First-principles data

r2SCAN+rVV10 gives a nitrogen-on-oxygen substitution (N_{O}) (1-fold site) in SeO2 (P212121) (1/16 substitution) (remark: doubtful) a calculated largest eigenvalue gap in the neighborhood of the Fermi level of 1.719 eV.
r²SCAN predicts that a neutral Cu vacancy in RuCo2Cu (I-4m2) (36-atom cell, from the pure elements) has an E_form of 1.58 eV.
r²SCAN gives a phosphorus-on-oxygen substitution (P_{O}) (site 2 of 2) in ZrSrO3 (Pnma) (1/24 substitution) a cell spin magnetic moment of 1 μB and a max. atomic spin moment ms of 0.485 μB.
HSE06 gives Ni3Co8 (C2/m) a N(E) within ~0.4 eV of EF of 0.362 states/eV per atom and a spin polarisation near the Fermi level of -42.55 %.